According to DFT (LDA), Al1 C1 Ga1 La1 Mn2 (space group P4mm) has a magnetic moment per atom of 0.20 μ_B/atom.